Calculated properties

| Compound | Space group | Theory | Formation energy [eV/atom] |
|---|---|---|---|
| orthorhombic nitrosonium tetrafluoroborate ((NO)(BF4)) | Pnma | r²SCAN+rVV10 | -2.06 |
| rhombohedral ZnInNS | R3m | r²SCAN+rVV10 | -0.52 |
| chalcopyrite ZnGeSb2 | I-42d | r²SCAN+rVV10 | -0.03 |
| monoclinic YBiFe6(BO3)8 | P2 | r²SCAN+U | -2.33 |